Simulation summary

formula; space group; functional; phonon energy below which half of the resistivity at 77 K lies [meV]
Sc2MgIr4In; P4/mmm, no. 123; PBEsol with spin–orbit coupling; 12
SrNi3Ge2; P63/mmc; DFT (r2SCAN); 11
W2C; P-31m, no. 162; DFT (r2SCAN); 12
Ba2Sb; I4/mmm, no. 139; PBEsol with spin–orbit coupling; 5.6
YRhSi; Pnma, no. 62; DFT (r2SCAN); 14
MgZrBi; P4/nmm, no. 129; DFT (r2SCAN); 17
CaIr2Ge2; I4/mmm, no. 139; DFT (r2SCAN); 12
HfCuSiAs; P4/nmm; PBEsol with spin–orbit coupling; 15
ThRhGa; P-62m, no. 189; PBEsol with spin–orbit coupling; 12
Hf2Al; I4/mcm, no. 140; DFT (r2SCAN); 11
Zr8RhPd3; P4/mmm; DFT (r2SCAN); 9.8
Pt2Sn3; P63/mmc; DFT (r2SCAN); 7.9